{"compound": "scandium aluminate", "space_group": "R-3", "method": "rigid-ion Morse (force field)", "elastic constant C44 [GPa]": 102.7, "Poisson's ratio (Hill average)": 0.309, "longitudinal speed of sound in a polycrystal [km/s]": 9.742, "transverse speed of sound in a polycrystal [km/s]": 5.123, "elastic Debye temperature [K]": 790.6, "measured": "ScAlO3 (Pnma): transverse speed of sound = 4.86 km/s (polycrystal, bulk density 4.15 g/cm3); ScAlO3 (perovskite, Pnma): longitudinal speed of sound = 10.08 km/s (isotropic aggregate value)"}
{"compound": "ZrSnS2Se2", "space_group": "Pm", "system": "neutral Se vacancy (next to 2 Sn and 1 Zr), 24-atom cell, from the pure elements", "method": "PBE+D3(BJ)", "formation energy [eV]": 0.95}
{"compound": "(11-20) Si2CGe surface", "space_group": "R3m", "system": "7.1 Å film", "method": "PBE+D3", "remark": "doubtful: it includes the strain energy of another functional's geometry", "surface energy [J/m2]": 1.27}
{"compound": "(100) titanium monosilicide surface", "space_group": "Cmmm", "system": "14.5 Å film", "method": "PBEsol", "density of states within about 0.2 eV of the Fermi level [states/eV per atom]": 0.635}
{"compound": "ordered Mg0.4Cd0.6Te", "space_group": "Cm", "system": "neutral missing tellurium atom (v_Te) (site 3 of 5), 30-atom cell", "method": "r2SCAN", "mean outward shift of the defect site's first shell of neighbours [Å]": -0.266, "largest shift of a host atom [Å]": 0.532}
{"compound": "NaKCl2", "space_group": "R-3m", "system": "(11-20) surface, 6.4 Å film", "method": "HSE06@PBE", "electron affinity [eV]": 1.48}
{"compound": "Ga2Al3As4Sb", "space_group": "R3m", "method": "PET-OMAD-S (machine-learned potential)", "formation energy [eV/atom]": -0.30}
{"compound": "ordered W0.5Mo0.5", "space_group": "Imma", "system": "neutral tungsten-on-molybdenum antisite defect (W_Mo), 36-atom cell, W-rich", "method": "MACE-MPA-0 (machine-learned potential)", "formation energy [eV]": 0.00}
{"compound": "TiV2MoO8", "space_group": "P-1", "method": "PBEsol", "mean distance from Mo to its 6 nearest neighbours [Å]": 1.953}
{"compound": "ordered Sn0.2Ge0.8S0.2Te0.8", "space_group": "Cm", "method": "r2SCAN", "lattice constant a [Å]": 7.221, "lattice constant b [Å]": 4.169, "lattice constant c [Å]": 18.44}
{"compound": "CoNi3Si2", "space_group": "Pmc21", "method": "LDA", "density of states within about 0.4 eV of the Fermi level [states/eV per atom]": 0.516}
{"compound": "ordered Al0.75In0.25Sb", "space_group": "P-43m", "system": "neutral aluminum-on-antimony antisite defect (Al_Sb), 32-atom cell", "method": "PBE", "calculated widest gap near the Fermi level [eV]": 0.538, "calculated gap between filled and empty levels [eV]": 0.000}
{"compound": "MgSiAs2O8", "space_group": "Amm2", "system": "neutral interstitial hydrogen (H_i), 24-atom cell", "method": "r2SCAN", "largest shift of a host atom [Å]": 0.483}
{"compound": "Fe2Ni3Zn", "space_group": "P4/mmm", "method": "LDA", "density of states within about 0.4 eV of the Fermi level [states/eV per atom]": 0.814, "spin polarisation near the Fermi level [%]": -19.44, "largest spin moment on one atom [μB]": 2.477}
{"compound": "ScInAl4N6", "space_group": "Cm", "method": "LDA", "remark": "doubtful: it includes the strain energy of another functional's geometry", "formation energy [eV/atom]": -1.70}
{"compound": "(110) L10 NiPt surface", "system": "7.6 Å film", "method": "WC", "density of states within about 0.2 eV of the Fermi level [states/eV per atom]": 1.607, "spin polarisation near the Fermi level [%]": -49.97, "largest spin moment on one atom [μB]": 0.788}
{"compound": "Au3CuSn4", "space_group": "C2/m", "method": "PBEsol", "lattice constant a [Å]": 13.08, "lattice constant b [Å]": 4.305, "lattice constant c [Å]": 7.386, "density [g/cm³]": 10.91, "mean distance to the nearest neighbour [Å]": 2.716, "β of the conventional cell [°]": 124.3}
{"compound": "(001) ordered Ta0.2Nb0.8N surface", "space_group": "I4/m", "system": "4.3 Å film", "method": "PBEsol", "work function [eV]": 3.12}
{"compound": "ordered GaAlSi0.75Ge0.25O5", "space_group": "P1", "method": "r2SCAN", "electron effective mass [m_e]": 0.42}
{"compound": "(10-10) VMoN2 surface", "space_group": "P63/mmc", "system": "9.7 Å film", "method": "PBE", "work function [eV]": 4.59}
{"compound": "VMo2NbO8", "space_group": "Pmmm", "method": "PBEsol", "remark": "doubtful", "formation energy [eV/atom]": -2.25}
{"compound": "Al2SeS", "space_group": "R3m", "system": "sheet, 1 layer", "method": "LDA", "calculated smallest direct gap [eV]": 2.630}
{"compound": "(10-10) 4H-silicon carbide surface", "space_group": "P63mc", "system": "10.7 Å film, hydrogen-capped", "method": "SCAN", "ionization potential [eV]": 5.20}
{"compound": "tin monoxide", "space_group": "Pnma", "system": "2D sheet, 2 layers", "method": "LDA", "ionization potential [eV]": 5.40, "measured": "SnO (P4/nmm): ionisation energy = 4.65 eV (film, p-type, measured in air, photoelectron spectroscopy in air)"}
{"compound": "TiSi2O6", "space_group": "C2", "system": "Ga substituting for Ti, 1 in 4", "method": "PBE+U", "net spin moment of the cell [μB]": 0.999, "largest spin moment on one atom [μB]": 0.128}
{"compound": "(11-20) Ag3Ge surface", "space_group": "P-6m2", "system": "7.2 Å film", "method": "LDA", "work function [eV]": 4.57}
{"compound": "Be2PI", "space_group": "R3m", "system": "2D sheet, 2 layers", "method": "r²SCAN+D3(BJ)-ATM", "cleavage energy [J/m2]": 0.35}
{"compound": "cadmium chloride", "system": "2D sheet", "method": "LDA", "ionization potential [eV]": 8.14}
{"compound": "ZnAg3", "space_group": "P63/mmc", "system": "(0001) surface, 4.6 Å film", "method": "PBEsol", "surface energy [J/m2]": 0.93}
{"compound": "ordered Mg0.375Zn0.625O", "space_group": "Cm", "system": "neutral magnesium-on-zinc antisite defect (Mg_Zn) (site 2 of 4), 32-atom cell, from the pure elements", "method": "AM05", "remark": "doubtful: it includes the strain energy of another functional's geometry", "formation energy [eV]": -2.38}
{"compound": "Si6C3SnGe2", "space_group": "Cm", "method": "PBE", "Vickers hardness (empirical estimate) [GPa]": 10.91, "longitudinal speed of sound in a polycrystal [km/s]": 7.158, "transverse speed of sound in a polycrystal [km/s]": 4.336, "elastic Debye temperature [K]": 556.3}
{"compound": "Mg2BeCd2Te5", "space_group": "R3m", "method": "PBE", "calculated smallest direct gap [eV]": 1.342}